Calculated properties

ferroelectric orthorhombic hafnium(IV) oxide, vacancy on the oxygen sublattice, charge -1, spin 1/2, on the O site with 4 Hf at a mean 2.18 Å, about C1 symmetry, nucleus: Hf with 6 O at 2.08 to 2.40 Å, with the most spin by r2SCAN on HSE06 geometries (remark: hardly checked against measurements for such a metal; the electron may be partly the host's own; the orbital term is left out, and may be large; the isotropic part lacks core polarization) → isotropic hyperfine coupling constant of ¹⁷⁷Hf -10.5 MHz, ¹⁷⁷Hf anisotropic hyperfine parameter b (A∥ = a + 2b) 3.82 MHz